Computed values

Q: What does LAK give for BaGe2RhSi (space group Fmm2) (remark: doubtful: it includes the strain energy of another functional's geometry)?
A: The excess enthalpy over a mechanical mixture of I4mm BaRhGe3 and I4mm BaRhSi3 is 25.15 meV/atom.

Q: What does LAK give for Ba2GeRh2Si5 (space group Amm2) (remark: doubtful: it includes the strain energy of another functional's geometry)?
A: The excess enthalpy over a mechanical mixture of I4mm BaRhGe3 and I4mm BaRhSi3 is -8.147 meV/atom.